GFN1-xTB (tight binding) gives Al₅P₄As [I4̄m2, #119] a c44 of 47.21 GPa, a Poisson's ratio (Hill) of 0.277, an empirical-model Hv of 5.459 GPa, a longitudinal wave velocity of the polycrystalline aggregate of 6.743 km/s, a transverse sound velocity vt of the polycrystalline aggregate of 3.743 km/s and a Debye temperature from elastic constants of 446.5 K.

SevenNet-l3i5 (machine-learned potential) gives Ta₂Ni₃Ir intermetallic [R3̄m, #166] a c44 of 72.88 GPa, a Poisson's ratio (Hill) of 0.369, a longitudinal wave velocity of the polycrystalline aggregate of 4.770 km/s, a transverse sound velocity vt of the polycrystalline aggregate of 2.175 km/s and a Debye temperature from elastic constants of 304.0 K.

rigid-ion Morse (force field) gives ZnSiO₃ [R32, #155] a c44 of 44.01 GPa, a Poisson's ratio (Hill) of 0.349, a longitudinal wave velocity of the polycrystalline aggregate of 7.777 km/s, a transverse sound velocity vt of the polycrystalline aggregate of 3.741 km/s and a Debye temperature from elastic constants of 603.0 K.

MACE-MPA-0 (machine-learned potential) gives Hf3VCN2 [I4mm] a c44 of 115.6 GPa, a Poisson's ratio (Hill) of 0.261, a longitudinal wave velocity of the polycrystalline aggregate of 5.710 km/s, a transverse sound velocity vt of the polycrystalline aggregate of 3.245 km/s and a Debye temperature from elastic constants of 461.3 K.

MACE-MPA-0 (machine-learned potential) predicts that Y₂SeH₄ [R3̄m, #166] has a c44 of 45.59 GPa, a Poisson's ratio (Hill) of 0.201, a longitudinal wave velocity of the polycrystalline aggregate of 5.564 km/s, a transverse sound velocity vt of the polycrystalline aggregate of 3.405 km/s and a Debye temperature from elastic constants of 479.7 K.

GGA-PBEsol gives YScRhNi [F-43m] a c44 of 38.50 GPa, an orientationally averaged unscreened plasma frequency of 5.607 eV, a directionally averaged resistivity–mean free path product of 9.551 10⁻¹⁶ Ω m², a Poisson's ratio (Hill) of 0.358, a longitudinal wave velocity of the polycrystalline aggregate of 4.877 km/s and a transverse sound velocity vt of the polycrystalline aggregate of 2.291 km/s.

GGA-PBEsol predicts that TiFe₄Au intermetallic [F4̄3m, #216] (remark: doubtful) has a c44 of 125.0 GPa, an ω_max(Γ) of the simulation cell of 367.6 cm⁻¹, a highest spin moment of any atom of 1.837 Bohr magnetons, a Poisson's ratio (Hill) of 0.278, a longitudinal wave velocity of the polycrystalline aggregate of 5.652 km/s and a transverse sound velocity vt of the polycrystalline aggregate of 3.133 km/s.

PET-MAD-S 1.6+D3(BJ) (machine-learned potential) predicts that In₃P₂As [P6₃mc, #186] has a c44 of 23.18 GPa, a Poisson's ratio (Hill) of 0.309, an empirical-model Hv of 4.246 GPa, a longitudinal wave velocity of the polycrystalline aggregate of 4.473 km/s, a transverse sound velocity vt of the polycrystalline aggregate of 2.352 km/s and a Debye temperature from elastic constants of 263.6 K.

SevenNet-l3i5 (machine-learned potential) predicts that calcium indium manganese fluoride (CaInMnF₆) [P312, #149] (remark: doubtful: it relaxed to a cell whose proportions differ from the given one's by over 8%) has a c44 of 25.76 GPa, a Poisson's ratio (Hill) of 0.331, a longitudinal wave velocity of the polycrystalline aggregate of 4.548 km/s, a transverse sound velocity vt of the polycrystalline aggregate of 2.286 km/s and a Debye temperature from elastic constants of 303.6 K.

PET-OMat-S (machine-learned potential) predicts that Nb₂NiAl₃ intermetallic [P6₃/mmc, #194] has a c44 of 106.6 GPa, a Poisson's ratio (Hill) of 0.213, a longitudinal wave velocity of the polycrystalline aggregate of 7.012 km/s, a transverse sound velocity vt of the polycrystalline aggregate of 4.233 km/s and a Debye temperature from elastic constants of 564.9 K.

PET-MAD-S 1.6 (machine-learned potential) predicts that scandium indium oxide (ScInO₃) [R3̄, #148] has a c44 of 80.34 GPa, a Poisson's ratio (Hill) of 0.314, a longitudinal wave velocity of the polycrystalline aggregate of 7.125 km/s, a transverse sound velocity vt of the polycrystalline aggregate of 3.713 km/s and a Debye temperature from elastic constants of 537.4 K.

GGA-PBEsol gives barium tungsten sulfide (BaWS₄) [I4₁/amd, #141] a c44 of 6.84 GPa.

BEEF-vdW predicts that PdAuIn2 [Fm-3m] has a c44 of 15.40 GPa, a Poisson's ratio (Hill) of 0.444, a longitudinal wave velocity of the polycrystalline aggregate of 2.836 km/s, a transverse sound velocity vt of the polycrystalline aggregate of 0.899 km/s and a Debye temperature from elastic constants of 112.3 K.

PET-MAD-S 1.6 (machine-learned potential) gives In₂CCl₂ [P3̄m1, #164] a c44 of 4.49 GPa and a Poisson's ratio (Hill) of 0.260.

PET-OMat-S (machine-learned potential) predicts that GeNb₂GaSb₂ [P4̄m2, #115] has a c44 of 83.58 GPa, a Poisson's ratio (Hill) of 0.249, a longitudinal wave velocity of the polycrystalline aggregate of 5.018 km/s, a transverse sound velocity vt of the polycrystalline aggregate of 2.902 km/s and a Debye temperature from elastic constants of 356.4 K.

GGA-PBEsol gives Hg₂ZnSSe₂ [P3m1, #156] a c44 of 15.40 GPa, a Poisson's ratio (Hill) of 0.363, a longitudinal wave velocity of the polycrystalline aggregate of 3.325 km/s, a transverse sound velocity vt of the polycrystalline aggregate of 1.543 km/s and a Debye temperature from elastic constants of 176.0 K.

PET-OMat-S (machine-learned potential) gives Lu₂TeSeH₂ [P6̄m2, #187] (periodic 1/1 multilayer) a c44 of 61.75 GPa, a Poisson's ratio (Hill) of 0.195, a longitudinal wave velocity of the polycrystalline aggregate of 3.966 km/s, a transverse sound velocity vt of the polycrystalline aggregate of 2.440 km/s and a Debye temperature from elastic constants of 311.8 K.

PET-OMat-S (machine-learned potential) gives iridium nickel gallium boride (IrNi₂GaB) [P4/mmm, #123] a c44 of 22.74 GPa and a Poisson's ratio (Hill) of 0.380.

GGA-PBEsol gives LaAlSi [I41md] a c44 of 68.19 GPa, a Poisson's ratio (Hill) of 0.219, a longitudinal wave velocity of the polycrystalline aggregate of 5.825 km/s, a transverse sound velocity vt of the polycrystalline aggregate of 3.495 km/s and a Debye temperature from elastic constants of 409.5 K.

LDA predicts that Cd₂HgS₂Te [I4̄m2, #119] has a c44 of 20.82 GPa, a Poisson's ratio (Hill) of 0.374, a longitudinal wave velocity of the polycrystalline aggregate of 3.523 km/s, a transverse sound velocity vt of the polycrystalline aggregate of 1.582 km/s and a Debye temperature from elastic constants of 176.3 K.

PET-OMat-S (machine-learned potential) gives CuAl2AsS2 [I-4m2] a c44 of 47.11 GPa, a Poisson's ratio (Hill) of 0.292, a longitudinal wave velocity of the polycrystalline aggregate of 5.913 km/s, a transverse sound velocity vt of the polycrystalline aggregate of 3.203 km/s and a Debye temperature from elastic constants of 390.6 K.

r²SCAN predicts that calcium molybdenum oxide (CaMoO₄) [I4₁/amd, #141] has a c44 of 26.12 GPa, an ω_max(Γ) of the simulation cell of 941.5 cm⁻¹, a Poisson's ratio (Hill) of 0.334, a longitudinal wave velocity of the polycrystalline aggregate of 5.693 km/s, a transverse sound velocity vt of the polycrystalline aggregate of 2.842 km/s and a Debye temperature from elastic constants of 385.1 K. Experimentally, CaMoO4 (I41/a) has a Poisson's ratio of 0.29, a longitudinal speed of sound of 5.634 km/s (293 K, Hill average from single-crystal elastic constants) and a Debye temperature of 432.8 K (298 K, from elastic constants, Hill average from single-crystal elastic constants, ultrasonic pulse). Experimentally, CaMoO4 (tetragonal, I41/a) has a transverse speed of sound of 3.066 km/s (single crystal, 298 K, Hill average of single-crystal constants, adiabatic, ultrasonic pulse).

PET-OMat-S (machine-learned potential) predicts that NbPt intermetallic [P4/mmm, #123] has a c44 of 138.2 GPa, a Poisson's ratio (Hill) of 0.280, a longitudinal wave velocity of the polycrystalline aggregate of 5.093 km/s, a transverse sound velocity vt of the polycrystalline aggregate of 2.814 km/s and a Debye temperature from elastic constants of 366.7 K.

optB88-vdW gives CdGaSbTe [R3m, #160] a c44 of 15.83 GPa, a Poisson's ratio (Hill) of 0.294, a longitudinal wave velocity of the polycrystalline aggregate of 3.416 km/s, a transverse sound velocity vt of the polycrystalline aggregate of 1.843 km/s and a Debye temperature from elastic constants of 190.0 K.

SevenNet-0+D3(BJ) (machine-learned potential) gives scandium gallium aluminum nitride (Sc₂GaAl₂N₅) [R3m, #160] a c44 of 124.2 GPa, a Poisson's ratio (Hill) of 0.288, a longitudinal wave velocity of the polycrystalline aggregate of 8.994 km/s, a transverse sound velocity vt of the polycrystalline aggregate of 4.907 km/s and a Debye temperature from elastic constants of 766.4 K.

PET-OMAD-S (machine-learned potential) gives HfZr3Pd2 [P4mm] a c44 of 69.68 GPa, a Poisson's ratio (Hill) of 0.363, a longitudinal wave velocity of the polycrystalline aggregate of 4.272 km/s, a transverse sound velocity vt of the polycrystalline aggregate of 1.983 km/s and a Debye temperature from elastic constants of 247.9 K.

PET-MAD-S 1.6 (machine-learned potential) gives In₂Ga₃P₃Bi₂ [R3m, #160] a c44 of 24.25 GPa, a Poisson's ratio (Hill) of 0.298, a longitudinal wave velocity of the polycrystalline aggregate of 3.860 km/s, a transverse sound velocity vt of the polycrystalline aggregate of 2.071 km/s and a Debye temperature from elastic constants of 230.3 K.

GGA-PBEsol gives NbIr₃ intermetallic [Pm3̄m, #221] a c44 of 270.1 GPa, a Poisson's ratio (Hill) of 0.238, a longitudinal wave velocity of the polycrystalline aggregate of 5.825 km/s, a transverse sound velocity vt of the polycrystalline aggregate of 3.417 km/s and a Debye temperature from elastic constants of 461.1 K.

GGA-PBEsol predicts that half-Heusler HfPtGe [F4̄3m, #216] has a c44 of 82.11 GPa, a Poisson's ratio (Hill) of 0.324, a longitudinal wave velocity of the polycrystalline aggregate of 4.407 km/s, a transverse sound velocity vt of the polycrystalline aggregate of 2.251 km/s and a Debye temperature from elastic constants of 281.2 K.

r²SCAN predicts that Ca₂MgNSb [P4/mmm, #123] has a c44 of 68.82 GPa, a Poisson's ratio (Hill) of 0.175, a longitudinal wave velocity of the polycrystalline aggregate of 6.114 km/s, a transverse sound velocity vt of the polycrystalline aggregate of 3.838 km/s and a Debye temperature from elastic constants of 457.8 K.

MACE-MPA-0 (machine-learned potential) gives zirconium titanium nitride (ZrTi₂N₃) [R32, #155] a c44 of 116.4 GPa, a Poisson's ratio (Hill) of 0.245, a longitudinal wave velocity of the polycrystalline aggregate of 8.669 km/s, a transverse sound velocity vt of the polycrystalline aggregate of 5.038 km/s and a Debye temperature from elastic constants of 762.5 K.

MACE-MPA-0 (machine-learned potential) gives ScGaAl intermetallic [P4/nmm, #129] a c44 of 37.22 GPa, a Poisson's ratio (Hill) of 0.256, a longitudinal wave velocity of the polycrystalline aggregate of 5.642 km/s, a transverse sound velocity vt of the polycrystalline aggregate of 3.231 km/s and a Debye temperature from elastic constants of 406.9 K.